DFT results

a mean-field microkinetic model on r²SCAN+rVV10//rev-vdW-DF2 (worse than guessing on published processes) predicts that RhAl thermal ALD on Al/Rh-terminated RhAl(110) using sequential pulses of [RhCl(CO)2]2, Al(CH3)3 and H2 (doses: 10 Pa for 2 s then 100 Pa for 10 s then 100 Pa for 10 s, with 5 s purges) (remark: this model missed its lab check; growth from the precursor alone may be false; the model has no sink for the precursor's carbon, so any that stays limits growth; self-limited growth; the cycles swing, perhaps falsely, and their mean is taken) has a net Al growth per cycle (300 °C) of 9.4 atoms/nm² and a net Rh growth per cycle (300 °C) of 9.4 atoms/nm².